r2SCAN run on YAg3Al2 (Cmmm) finished: Y 4d projected DOS at the Fermi level (states/eV per Y atom) = 0.83, Ag 4d projected DOS at the Fermi level (states/eV per Ag atom) = 0.054, Al 3p projected DOS at the Fermi level (states/eV per Al atom) = 0.36
r2SCAN run on titanium diarsenide (C2/m, #12) finished: Ti 3d projected DOS at the Fermi level (states/eV per Ti atom) = 0.60, As 4s projected DOS at the Fermi level (states/eV per As atom) = 0.011, As 4p projected DOS at the Fermi level (states/eV per As atom) = 0.18